Simulation summary

Within HSE06 + SOC, holes in the valence band of TlC$_3$H$_2$S in P-1, #2 is found to have a largest ratio of power factor to scattering time at 300 K of 15 ×10¹⁰ W/(m K² s), a largest ratio of power factor to scattering time at 600 K of 25 ×10¹⁰ W/(m K² s) and a largest ratio of power factor to scattering time at 900 K of 28 ×10¹⁰ W/(m K² s).
Within r2SCAN + SOC, CsAg3Se2 in C2/m (remark: The undoped crystal's own electrons and holes change the coefficient by 10 μV/K or more up to 10¹⁸ per cm³ at 600 K and up to 10¹⁹ at 900 K, and the second set's often at heavier doping and lower temperature too. Those values, of which some even have their sign reversed, hang on the gap, and on giving electrons and holes the same relaxation time. r2SCAN usually makes a gap too narrow. HSE06 gives these bands a gap of 0.94 eV) is found to have a σ/τ in the direction of maximum conductivity at zero doping and T = 300 K of 0.00019 ×10¹⁸ per Ω m s, a σ/τ in the direction of maximum conductivity at zero doping and T = 600 K of 0.055 ×10¹⁸ per Ω m s, a σ/τ in the direction of maximum conductivity at zero doping and T = 900 K of 0.43 ×10¹⁸ per Ω m s, an intrinsic conductivity per relaxation time σ/τ at 300 K along the second most conductive axis of 0.00011 ×10¹⁸ per Ω m s, an intrinsic conductivity per relaxation time σ/τ at 600 K along the second most conductive axis of 0.037 ×10¹⁸ per Ω m s and an intrinsic conductivity per relaxation time σ/τ at 900 K along the second most conductive axis of 0.32 ×10¹⁸ per Ω m s.